Simulation summary

[r²SCAN] tetragonal Ru2RhCo4Ni in P4/mmm, no. 123 (remark: doubtful): elastic constant C44 = 142.2 GPa, orbital moment of the most magnetic element = 0.095 μB, Poisson's ratio (Hill average) = 0.321, longitudinal speed of sound in a polycrystal = 5.574 km/s, transverse speed of sound in a polycrystal = 2.861 km/s, elastic Debye temperature = 413.1 K
[MACE-MPA-0 (machine-learned potential)] Mg4Pb in P-3m1: elastic constant C44 = 11.47 GPa, Poisson's ratio (Hill average) = 0.344, longitudinal speed of sound in a polycrystal = 3.663 km/s, transverse speed of sound in a polycrystal = 1.784 km/s, elastic Debye temperature = 204.8 K
[PET-OMAD-S (machine-learned potential)] rhombohedral BeHgZn2Te4 in R3m, no. 160: elastic constant C44 = 16.23 GPa, Poisson's ratio (Hill average) = 0.324, longitudinal speed of sound in a polycrystal = 3.408 km/s, transverse speed of sound in a polycrystal = 1.738 km/s, elastic Debye temperature = 190.8 K
[r²SCAN] rhombohedral ordered Ba0.5Sr0.5Cd in R3m, no. 160, in the BaSrZn2 lattice: elastic constant C44 = 2.55 GPa
[PET-MAD-S 1.6 (machine-learned potential)] hexagonal SrAgAl in P-62m, no. 189, in the SrAgIn lattice: elastic constant C44 = 28.35 GPa, Poisson's ratio (Hill average) = 0.304
[SevenNet-l3i5 (machine-learned potential)] tetragonal HfZr4C4P in I4/mmm, no. 139: elastic constant C44 = 89.99 GPa, Poisson's ratio (Hill average) = 0.250, longitudinal speed of sound in a polycrystal = 7.075 km/s, transverse speed of sound in a polycrystal = 4.084 km/s, elastic Debye temperature = 558.1 K
[SevenNet-l3i5+D3(BJ) (machine-learned potential)] tetragonal Mg2GeTe4 in I-42m, no. 121, in the Mg2SiTe4 lattice: elastic constant C44 = 15.72 GPa, Poisson's ratio (Hill average) = 0.372, longitudinal speed of sound in a polycrystal = 2.803 km/s, transverse speed of sound in a polycrystal = 1.267 km/s, elastic Debye temperature = 132.7 K
[r²SCAN] Ga2InAs2Sb in P3m1 (remark: doubtful: differences from other cells or methods may come from unequal k-meshes, smearings or other settings): elastic constant C44 = 27.37 GPa
[PET-OMat-S (machine-learned potential)] Lu4FeMg3 in P4/mmm, on the lattice of Lu4FeZn3: elastic constant C44 = 41.80 GPa, Poisson's ratio (Hill average) = 0.335, longitudinal speed of sound in a polycrystal = 3.895 km/s, transverse speed of sound in a polycrystal = 1.940 km/s, elastic Debye temperature = 237.6 K
[PET-MAD-S 1.6 (machine-learned potential)] LaCdIn in P63mc: elastic constant C44 = 38.89 GPa, Poisson's ratio (Hill average) = 0.265, longitudinal speed of sound in a polycrystal = 3.761 km/s, transverse speed of sound in a polycrystal = 2.126 km/s, elastic Debye temperature = 233.1 K
[SevenNet-0 (machine-learned potential)] rhombohedral MgCu4P2 in R-3m, no. 166: elastic constant C44 = 16.68 GPa, Poisson's ratio (Hill average) = 0.434, longitudinal speed of sound in a polycrystal = 4.775 km/s, transverse speed of sound in a polycrystal = 1.627 km/s, elastic Debye temperature = 229.9 K
[SevenNet-0 (machine-learned potential)] trigonal TlCdCrI6 in P312, no. 149: elastic constant C44 = 5.84 GPa, Poisson's ratio (Hill average) = 0.348, longitudinal speed of sound in a polycrystal = 2.146 km/s, transverse speed of sound in a polycrystal = 1.037 km/s, elastic Debye temperature = 100.3 K